Calculated properties

HISS run on Ca3Cd2Cu2As4 (P-3m1), -1.5% biaxial strain in the (11-20) plane finished: theoretical smallest valence-to-conduction band gap at the same k-point = 1.367 eV, elastic strain energy = 3.964 meV per atom, mean in-plane stress (negative in compression) = -1.994 GPa
evGW0@PBEsol run on Sc2InN3 (P-3m1, #164), at p = 4 GPa finished: theoretical smallest valence-to-conduction band gap at the same k-point = 3.324 eV
HSE06 run on Cu2GaBS4 (I-4, #82), +3% strain applied along the [100] axis finished: theoretical smallest valence-to-conduction band gap at the same k-point = 3.003 eV, elastic strain energy = 3.988 meV per atom, uniaxial normal stress (compression negative) = 2.617 GPa
HSE06 run on KPt2Se3 (R-3m, #166) finished: theoretical smallest valence-to-conduction band gap at the same k-point = 1.724 eV